Tl2Nb4C3 in #164 / r2SCAN / calculated density: 10.02 g/cc / cohesive energy (E_coh): 6.28 eV/atom / density of states at the Fermi level: 0.351 per eV per atom
antiperovskite Ca3GeN / PBE / compression modulus: 56 GPa
Fe2OF3 in P21 / r2SCAN+U / enthalpy of formation: -2.29 eV/atom
VIr3 in Pm-3m / PBE / shear modulus of elasticity: 217 GPa / Young's modulus: 532 GPa
MgCu4Si in F-43m / r2SCAN / shear modulus of elasticity: 57 GPa / Young's modulus: 147 GPa
NbLaC2 in #194 / r2SCAN / volume: 15.1 Å3/atom
YRb3Cl6 in #167 / DD-r2SCANH with spin-orbit coupling / calculated band-gap energy: 8.94 eV
disodium chromate in #227 / r2SCAN+U / calculated band-gap energy: 3.01 eV
Ir2ZnKO6 in #162 / r2SCAN / enthalpy of formation: -1.09 eV/atom
Hg2Mg2SF6 in #227 / r2SCAN / enthalpy of formation: -2.62 eV/atom
LiCu2TaSe4 in P-42m / vdW-DF-cx / enthalpy of formation: -0.61 eV/atom
BiGdLi in #62 / r2SCAN+rVV10 / magnetic moment: 2.67 Bohr magnetons per atom